Task: estimate the HSE06 result for NbSbO4 [C2/c].
Answer: electronic contribution to the dielectric constant 5.52, lowest zone-center optical phonon frequency -204 cm-1, highest optical phonon frequency for q → 0 including the nonanalytic term 925 cm-1, maximum principal-axis Born charge Z* for Nb 10.16 e and maximum refractive index n over all polarization directions 2.51

Task: estimate the r²SCAN result for CsPdPSe4 [I4/mcm].
Answer: electronic contribution to the dielectric constant 4.56

Task: estimate the r²SCAN result for Cs8Hf4AsF21 [P3m1].
Answer: electronic contribution to the dielectric constant 2.69, wavenumber of the softest optical phonon 26 cm-1, highest optical phonon frequency for q → 0 including the nonanalytic term 579 cm-1, maximum refractive index n over all polarization directions 1.78 and maximum principal-axis Born charge Z* for Hf 9.95 e

Task: estimate the r²SCAN result for InPS4 [I-4].
Answer: electronic contribution to the dielectric constant 5.32